{"formula": "layered alpha-lithium aluminate", "xc": "r²SCAN+D4", "net magnetic moment [μB/atom]": 0.00}
{"formula": "orthorhombic La(OH)3·H2O", "sg": "Pmn21", "xc": "r²SCAN+D4", "net magnetic moment [μB/atom]": 0.00}